* H_i in amorphous InGaZnO4 with a low mass density of 5.53 g/cm³, structure 8, 168 atoms per cell, E_F = E_C, μ = ½E(H2): HSE06 (relaxed in HSE06) (remark: a learned potential made the glass; not checked against measurements; includes a lasting rearrangement of the glass) lowest formation energy over all sites for a hydroxyl next to two trapped electrons at charge -1 -0.38 eV
* V_O in amorphous In-Ga-Zn-O (In:Ga:Zn = 10:1:1 at. ratio), structure 7, 177 atoms per cell, E_F = E_C, μ = ½E(O2): r2SCAN (remark: a learned potential made the glass; not checked against measurements) formation energy at the most stable site in charge state +2 1.13 eV, formation energy at the most stable site in charge state 0 2.52 eV
* interstitial H in amorphous In-Zn oxide (In:Zn = 1:2), 156-atom sample no. 4, Fermi level at the conduction band minimum, against ½H2: DD-PBE0 (remark: a learned potential made the glass; not checked against measurements) formation energy at the most stable site in charge state +1 -0.99 eV, formation energy E_f at the most favorable site for charge -1, with the -1 state restricted to the hydride 0.67 eV
* H_i defect in amorphous In-Ga oxide, cation ratio In:Ga = 1:5, structure 7, 180 atoms per cell, E_F = E_C, μ = ½E(H2): r2SCAN (remark: a learned potential made the glass; not checked against measurements) formation energy at the most stable site in charge state +1 -0.70 eV, formation energy E_f at the most favorable site for charge -1, with the -1 state restricted to the hydride 0.57 eV
* H interstitial in amorphous In-Ga-Zn-O (In:Ga:Zn = 4:1:1), averaged over samples, E_F at the CBM, relative to ½H2: DD-PBE0 (remark: a learned potential made the glass; not checked against measurements) formation energy at the most stable site in charge state +1 -1.13 eV, formation energy E_f at the most favorable site for charge -1, with the -1 state restricted to the hydride 0.41 eV
* H_i defect in amorphous Ga-Zn oxide, cation ratio Ga:Zn = 1:2, structure 6, 156 atoms per cell, E_F = E_C, μ = ½E(H2): r2SCAN (remark: a learned potential made the glass; not checked against measurements; the trap may ionise in a larger cell; includes a lasting rearrangement of the glass) lowest formation energy over all sites for a hydroxyl next to two trapped electrons at charge -1 0.23 eV
* an O vacancy in amorphous In-Ga oxide (In:Ga = 2:1), 180-atom sample no. 1, Fermi level at the conduction band minimum, against ½O2: HISS (remark: a learned potential made the glass; not checked against measurements) formation energy at the most stable site in charge state +2 2.65 eV, formation energy at the most stable site in charge state 0 2.80 eV
* H_i defect in amorphous In-Zn oxide, cation ratio In:Zn = 2:1, structure 4, 168 atoms per cell, E_F = E_C, μ = ½E(H2): r2SCAN (remark: a learned potential made the glass; not checked against measurements; the trap may ionise in a larger cell) lowest formation energy over all sites for a hydroxyl next to two trapped electrons at charge -1 0.46 eV
* interstitial H in amorphous In-Ga oxide (In:Ga = 1:2), 180-atom sample no. 6, Fermi level at the conduction band minimum, against ½H2: DD-PBE0 (remark: a learned potential made the glass; not checked against measurements) formation energy at the most stable site in charge state +1 -0.32 eV, formation energy E_f at the most favorable site for charge -1, with the -1 state restricted to the hydride 0.02 eV, lowest formation energy over all sites for a hydroxyl next to two trapped electrons at charge -1 -0.40 eV
* H interstitial in amorphous In-Ga-Zn-O (In:Ga:Zn = 2:1:3), structure 6, 162 atoms per cell, E_F = E_C, μ = ½E(H2): DD-PBE0 (remark: a learned potential made the glass; not checked against measurements; includes a lasting rearrangement of the glass) lowest formation energy over all sites for a hydroxyl next to two trapped electrons at charge -1 0.25 eV
* O-vacancy defect in an a-In-Zn-O film composition of In:Zn = 1:5 (atomic), structure 3, 150 atoms per cell, E_F = E_C, μ = ½E(O2): HSE06 (relaxed in HSE06) (remark: a learned potential made the glass; not checked against measurements) formation energy at the most stable site in charge state 0 2.66 eV
* V_O defect in amorphous Ga2O3, structure 4, 180 atoms per cell, E_F = E_C, μ = ½E(O2): r2SCAN (remark: a learned potential made the glass; not checked against measurements) formation energy at the most stable site in charge state 0 3.04 eV